Simulation summary

## a-SiO2 with OH coverage of 4.1 nm⁻², O atom (in a molecule with no bond to the surface; bonded to C and Si; accepting an H bond from O; one of 2 alike) of intact adsorbed Si(nPr)(OMe)3, adsorbed at a surface density of 0.69 × 10¹⁴ per cm²
PBEsol ΔSCF on r²SCAN+rVV10 geometries results
remark: its lab check passed, but had no case like this; one small patch, and a learned potential made the glass; the surface is metastable, as it has a lower form
core-level O 1s binding energy (from the vacuum level of the adsorbate-free surface, calibrated to one measured line): 538.17 eV
core-level O 1s binding-energy shift (relative to the substrate's own line): 0.01 eV